Q: What does r²SCAN+rVV10 give for MgZnTeS [R3m, no. 160]?
A: The formation energy per atom is -1.04 eV per atom.

Task: estimate the r2SCAN meta-GGA result for Ho<sub>2</sub>Rh<sub>5</sub>B<sub>4</sub> [Fmmm, no. 69].
Answer: ħω_p (r²SCAN) 3.07 eV, r2SCAN resistivity of a square wire of width 8 nm at 300 K 57.6 μΩ·cm, phonon-limited electrical resistivity at 77 K from the Ziman formula 7.54 μΩ·cm, Drude momentum relaxation time at T = 300 K calculated with r²SCAN 10.0 fs, r2SCAN relative temperature coefficient of the electron-phonon resistivity, d(ln ρ)/dT, at 300 K 0.393 % per K and r2SCAN electrical resistivity anisotropy ratio (max/min) 1.99

Q: What does HSE06 hybrid DFT give for langasite Ba<sub>3</sub>Fe<sub>3</sub>TaSi<sub>2</sub>O<sub>14</sub>?
A: The calculated band gap E<sub>g</sub> is 4.11 eV.

Q: What does r2SCAN meta-GGA give for the (10-14) surface of MnCo5Ga4 [R-3m]?
A: The surface energy per unit area is 2.11 J/m2.